First-principles data

Within DFT-r2SCAN, the recoil ejection of SiF from the surface of Si(100)-(2×1), with one F on each dimer atom (kick 50° from the outward normal at a random open azimuth to the group SiF as a whole, which has 3 Si-Si bonds to the surface and whose Si lies 1.51 Å below the highest atom, 1.18 nm² cell at 0 K) is found to have an average Si–Si bond distance to the substrate before the kick of 2.37 Å, a Si–F distance inside the group before the recoil kick of 1.61 Å and a group Bader charge q_Bader before recoil of -0.03 e.